Calculated properties

Within PET-OMat-S (machine-learned potential), Ru4RhAl5 in P4/mmm, no. 123 is found to have a K0 of 194 GPa. Within MACE-MPA-0 (machine-learned potential), Ta5Sn in Cmmm, no. 65 is found to have a K0 of 210 GPa. Ga2AsBi in I-42d, no. 122 was studied in PET-MAD-S 1.6 (machine-learned potential), where its K0 equals 51 GPa. Within r2SCAN, SbRuO3 in R3c, no. 161 is found to have a K0 of 82 GPa.